Simulation summary

monoclinic ZrO<sub>2</sub>, vacancy–hydrogen complex (V<sub>O</sub>–H<sub>i</sub>), charge -2, spin 1/2, on the O site with 4 Zr at a mean 2.21 Å, about C1 symmetry, nucleus: Zr with 1 H at 1.98 Å and 6 O at 2.12 to 2.31 Å, 3.28 Å from the atom with the most spin
functional: HSE
remark: hardly checked against measurements for such a metal; much of the isotropic part may be the PAW potential's error; the isotropic part is numerically unsure by about 3 MHz; the orbital term is left out, and may be large; the isotropic part lacks core polarization
a<sub>iso</sub>(⁹¹Zr): 8.21 MHz